DFT results

crystal; case; method; remark; ionization potential [eV]
Ga2SeS; 2D slab; DFT-LDA; doubtful; 6.2
CrPCl; 2D slab, bilayer, 180° twist, P on top of P; HSE; doubtful; 7.0
WSe2 (tungsten selenide); 2D slab, bilayer, 0° twist, Se atop Se; r²SCAN; -; 5.3
CaCl2 (calcium chloride); 2D slab, bilayer, 0° twist, Cl atop Cl; PBE+D3(BJ); -; 8.1
WSTe; 2D slab, 2L, θ = 180°, S atop W; PBE+D3(BJ); doubtful; 3.1
Bi2SeTe2; sheet, two layers, turned 180°, Te over Bi; PBE+D3(BJ); doubtful; 5.1
NiBr2 (nickel bromide); 2D slab, bilayer, 180° twist, Br above subsurface Br; HSE; -; 7.2
Bi2Te3 (bismuth telluride); 2D slab; RPBE+D3; -; 4.5
InGaS2 (indium gallium sulfide); 2D slab, bilayer, 180° twist, S above a hollow site; HSE; doubtful; 6.8
MoS2 (molybdenum sulfide); 2D slab; GGA-PBE; -; 5.9
InS (indium sulfide); 2D slab, bilayer, 0° twist, S atop S; HSE06@PBE; -; 6.7
WSeTe; 2D slab, 2L, θ = 180°, Te atop Se; HSE06@PBE; doubtful; 5.4